| formula | symmetry | method | computed TASK band gap indirectness (E$_{dir}$ − E$_g$) [eV] |
|---|---|---|---|
| BeSiSb$_2$ | I$\bar{4}$2d, #122 | TASK | 0.47 |